Computed values

Calculations on the adsorbed product of the step TiCl4 → TiCl3* + Cl* on uncovered (111) face of palladium (coverage 0.95 per nm²) with r2SCAN on r2SCAN+rVV10 geometries (remark: the product may have lower forms) yield a work function (WF) of the surface with the adsorbed species of 5.42 eV.

Calculations on intact adsorbed MoO2Cl2 on uncovered (111) face of platinum (coverage 0.94 per nm²) with r2SCAN on r2SCAN+rVV10 geometries (remark: partly dissociated, with a bond stretched by over 18%) yield a work function (WF) of the surface with the adsorbed species of 6.01 eV.

With r2SCAN on r2SCAN+rVV10 geometries, we obtain for reacted SOCl2 (split into S (on Si and Ti), O (on Si and Ti) and 2 × Cl (on Ti)) on bare, unpassivated (001) surface of the C54 polymorph of TiSi2 (coverage 0.64 per nm²) (remark: the thin slab distorts; the surface is metastable, as it has a lower form; other products may be lower) a work function (WF) of the surface with the adsorbed species of 4.63 eV.

Calculations on intact adsorbed AsH3 on uncovered (0001) face of cobalt (coverage 1.19 per nm²) with r2SCAN on r2SCAN+rVV10 geometries (remark: at best metastable, as a reacted form is lower) yield a work function (WF) of the surface with the adsorbed species of 4.24 eV.

With r2SCAN on r2SCAN+rVV10 geometries, we obtain for intact adsorbed TiI4 on uncovered (111) face of CoSi2 with a terminal silicon–cobalt–silicon trilayer (coverage 0.91 per nm²) (remark: partly dissociated, with a bond stretched by over 18%; at best metastable, as a reacted form is lower) a work function (WF) of the surface with the adsorbed species of 4.85 eV.

With r2SCAN on r2SCAN+rVV10 geometries, we obtain for the adsorbed product of the step SiH2Cl* → SiH2* + Cl* (earlier: SiH2Cl2 dissociates at its bond to Cl) on uncovered (111) face of aluminum (coverage 0.91 per nm²) (remark: the product may have lower forms) a work function (WF) of the surface with the adsorbed species of 4.81 eV.